Calculations on an antimony-on-tin substitution (next to 2 Ge and 2 Si) in ordered Sn0.125Ge0.3125Si0.5625 (space group P1, No. 1) (1 out of 4) with PBEsol yield a computed widest DOS gap near the Fermi level EF of 0.260 eV and a computed HOMO-LUMO energy gap ΔEHL of 0.000 eV.